Compound & Case & Method & Remark & Result \\
\hline
bare Ru(0001) & reaction Ru(EtCp)(dmpd) → C14H19Ru* + H* (by C-H scission; Ru(EtCp)(dmpd) = (2,4-dimethylpentadienyl)(ethylcyclopentadienyl)ruthenium) at a full inhibitor layer of 3-hexyne (bound by hexyne → C6H9* + ½ H2; 3.2 per nm²), 1.57 nm² cell & r2SCAN+rVV10 & - & reacting C···H separation at the transition state 1.77 Å; reacting H···Ru separation at the transition state 1.77 Å; reacting C···Ru separation at the transition state 2.48 Å \\
clean (110) surface of tungsten & reaction HfCp2Cl2 → C10H9Cl2Hf* + H* (by C-H scission; HfCp2Cl2 = dichlorobis(cyclopentadienyl)hafnium) at a full inhibitor layer of (dimethylamino)trimethylsilane (bound by SiMe3(NMe2) → SiC5H14N* + ½ H2; 2.0 per nm²), 1.48 nm² periodic slab model & r2SCAN+rVV10 & the inhibitors move aside, over an unknown barrier & reacting C···H separation at the transition state 1.55 Å; reacting H···W separation at the transition state 1.84 Å; reacting C···W separation at the transition state 2.54 Å \\